First-principles data

* shorted metal-ferroelectric-metal structure of Pca2_1 Hf0.5Zr0.5O2(111) with Ru(0001) as top and bottom electrodes, 6 cation monolayers, chemically ordered, hcp Ru epitaxially strained to the film, sharp interfaces, monodomain, P referenced to Fm-3m fluorite, 1/2 ML H added at the top interface (1 ML = one per outermost cation), P pointing up: LDA on r2SCAN+rVV10 geometries (remark: not checked against measurements; includes any change in the interface's reconstruction) energy change from the stoichiometric interface (relative to H2 at 0 K, uncorrected) -0.75 eV per H added
* gas-phase dissociation MoO2Cl(OEt) → MoOCl(OEt) + O: ωB97M-V//ωB97X-D3(BJ) (remark: not checked against measurements; unsure, as CCSD(T) disagrees) ΔE_diss(0 K) 6.04 eV